DFT results

Compound; Symmetry; Theory; Atomic volume [Å^3/atom]
TaRhPb; F-43m; DFT-PBEsol; 19.9